First-principles data

Formula; Symmetry; System; Method; Result
tetragonal TiGeO4; I4_1md; temperature: 300; Boltzmann equation in PET-MAD, on a structure that the potential relaxed and DFT didn't; "share of the lattice thermal conductivity that is tunnelling between modes at 300 K by the Boltzmann equation in a learned potential 11 %; share of the heat-carrying phonons' scattering that is by four-phonon collisions at 300 K by the Boltzmann equation in a learned potential 14 %; free path beyond which half of the heat is carried at 300 K by the Boltzmann equation in a learned potential 11.6 nm"
rhombohedral Rb2KTbF6; R3; -; PBEsol; density 4.00 g/cm³
orthorhombic VPdAu; Pnma; -; a learned potential, quasi-harmonic to first order, on a structure that the potential relaxed and DFT didn't; "mean linear thermal expansion at 300 K by a learned potential 11.2 10⁻⁶/K; mean linear thermal expansion from 300 to 1000 K by a learned potential 11.6 10⁻⁶/K; mean Grüneisen parameter at 300 K by a learned potential 2.38; thermal pressure coefficient at 300 K by a learned potential 6.33 MPa/K; thermal expansion along a at 300 K by a learned potential 16.2 10⁻⁶/K; thermal expansion along b at 300 K by a learned potential 5.5 10⁻⁶/K"
NaCu3Se2; C2/m; -; r2SCAN; "density 5.64 g/cm³; energy above competing phases 30 meV/atom; cohesive energy 3.42 eV/atom"